Computed values

formula; symmetry; system; theory; remark; surface energy [J/m²]
ordered Hf0.5Ti0.5B2(100) surface; I-4m2; 4.8 Å thick film; SCAN; doubtful: it includes the strain energy of another functional's geometry; 3.88
Pb4SnTe5; I4/mmm; (110) surface, 9.6 Å film; MACE-MPA-0 (machine-learned potential); -; 0.19
intermetallic PdAuAl4(101) surface; P4/mmm; 3.4 Å thick film; optB88-vdW; doubtful: it includes the strain energy of another functional's geometry; 1.07
intermetallic Ni5Cu(11-20) surface; P-6m2; 3.7 Å thick film; EAM (force field); -; 3.32
InCaClBr2(110) surface; Cmcm; 12.2 Å thick film; PET-OMAD-S (machine-learned potential); -; 0.25
PbMn2Cl6 (lead manganese chloride); P-31m; (10-11)-oriented surface, 12.4 Å thick film; LDA; doubtful: it includes the strain energy of another functional's geometry; 0.28
RbSbF3Br(010) surface; P-1; 20.4 Å thick film; r2SCAN+D4; doubtful: it includes the strain energy of another functional's geometry; 0.20
Li3Tl2Br5; C2/m; (010) surface, 6.3 Å film; PBEsol; -; 0.22
intermetallic Ag2Al(100) surface; P4/nmm; 7.1 Å thick film; WC; doubtful: it includes the strain energy of another functional's geometry; 1.11
Ra2LaOsO6; Fm-3m; (110) surface, 6.1 Å film; HSE06; "not the ground state; doubtful: it includes the strain energy of another functional's geometry"; 1.10
PbTe2; Pa-3; (001) surface, 3.8 Å film; PBEsol; -; 0.31
VHfNbC3; P3m1; (11-20) surface, 6.2 Å film; HSE06; doubtful: it includes the strain energy of another functional's geometry; 3.30